regular As-As bond + H, near the Al2O3/In0.5Ga0.5As(001) interface, As-terminated, 1.2 Å into the In0.5Ga0.5As from interface 2, the lower As-terminated (001) face of In0.5Ga0.5As against Al2O3 by TASK (remark: one site in one model; a metastable level in HSE06; the passivant doesn't stay bonded at the defect; includes a wider rearrangement of the stack; the same calculation in HSE06 missed its lab check) -> transition level above valence band of In0.5Ga0.5As (+1/0) 0.71 eV